Simulation summary

Crystal  Case  Functional  Remark  Result
InGaZnO₄ (space group R3m) with 6.25% B substitution on the Zn sublattice (7.7×10²⁰ cm⁻³)  crystal with Ga and Zn in separate layers, periodic array of neutral dopants, at the undoped r2SCAN lattice, a competing form, site symmetry m  r²SCAN  not checked against measurements  energy relative to the preferred form with site symmetry m 0.04 eV; average first-shell distance around boron 1.722 Å; distance from B to its closest neighboring atom 1.411 Å; maximum nearest-neighbour distance of B 2.645 Å; distance of B from the ideal lattice position 0.61 Å
C2/m β-Ga₂O₃ with 4.17% Mn-for-Ga substitution (1.6×10²¹ dopants per cm³)  periodic array of neutral dopants, site beside 6 O, at the undoped r2SCAN lattice, second-lowest competing form, site symmetry m  r²SCAN  not checked against measurements  energy relative to the preferred form with site symmetry m 0.57 eV; average first-shell distance around manganese 1.972 Å; distance from Mn to its closest neighboring atom 1.915 Å; maximum nearest-neighbour distance of Mn 2.034 Å; distance of Mn from the ideal lattice position 0.06 Å; total moment μ_tot per dopant 2 Bohr magnetons